Simulation summary

AuI2Cl (space group Cmcm) (at 1.5 GPa) was studied in PW91 (remark: doubtful: the gap is so narrow that the bands may be crossed or inverted), where its calculated smallest direct gap equals 0.177 eV. 4H-SiC (space group P63mc) (-2.4% uniaxial strain along [0001], other dimensions held) was studied in Tersoff (force field), where its lowest optical-branch frequency at the BZ center (negative for an imaginary mode) equals 211.9 cm-1. Within RPBE, B4 MgO is found to have a ΔE relative to the B1 phase of 101.9 meV atom⁻¹. Within GGA-PBE, the copper nickel oxide Cu2NiO3 (space group P42/mmc, tetragonal) (remark: doubtful) is found to have an E_f of -0.63 eV/atom. AuAsP2Se7 (space group C2, monoclinic) was studied in GGA-PBEsol, where its calculated density equals 5.053 g/cm^3, its average nearest-neighbor distance equals 2.248 Å, its unit-cell parameter a equals 8.325 Å, its cell parameter along the b axis equals 11.71 Å, its c-axis length equals 6.260 Å and its lattice angle β of the conventional cell equals 107.3 degrees. Within r2SCAN meta-GGA, a nanosheet of W2SeTe3 (uniaxial ΔL/L0 = +3% along the in-plane direction orthogonal to a shortest lattice vector) is found to have a lowest optical-branch frequency at the BZ center (negative for an imaginary mode) of 73.12 cm-1. alpha-quartz SiO2 (+3.6% biaxial strain parallel to (0001)) was studied in r²SCAN+D4, where its calculated E_gap equals 6.41 eV. Experiment gives unstrained SiO2 (quartz, P3121) a band gap of 9.0 eV (approximate). intermetallic MnFe2 (space group C2/m, monoclinic) (-0.75% uniaxial strain parallel to [100]) was studied in GGA-PBEsol (remark: doubtful), where its unit-cell parameter a equals 4.239 Å, its cell parameter along the b axis equals 2.435 Å, its c-axis length equals 6.008 Å, its calculated density equals 8.925 g/cm^3, its average nearest-neighbor distance equals 2.420 Å and its shortest Mn nearest-neighbour distance equals 2.435 Å.